Calculated properties

compound & symmetry & theory & remark & net magnetic moment [μB/atom] \\
\hline
monoclinic As3 Be2 P1 Sn2 & C2 & r²SCAN+rVV10 & - & 0.00 \\
triclinic Sb1 Se1 Si1 & P1̄ & r²SCAN+rVV10 & - & 0.00 \\
half-Heusler MgNiSb & - & DFT (r2SCAN) & - & 0.00 \\
orthorhombic Hg1 Se3 Zn2 & Imm2 & DFT (r2SCAN) & - & 0.00 \\
triclinic Cu1 Ni2 O6 Te1 & P1 & r²SCAN+U & the magnetic order is undecided & 0.10 \\
Sc2Zn15Al2 & R-3m & DFT (r2SCAN) & - & 0.00 \\
hexagonal Cd1 Dy1 Ga1 & P6̄2m & DFT (r2SCAN) & 4f moments left out & 0.00 \\
orthorhombic Cd1 Pb3 Y2 & Cmmm & DFT (r2SCAN) & - & 0.00 \\
triclinic Li2 Mn3 O8 Si2 & P1 & r²SCAN+U & - & 0.00 \\
Ca4Bi3 & I-43d & r²SCAN+rVV10 & - & 0.00 \\
LiCa4In3 & R-3m & DFT (r2SCAN) & - & 0.00 \\
triclinic As2 Cs1 Te4 & P1 & r²SCAN+rVV10 & - & 0.00 \\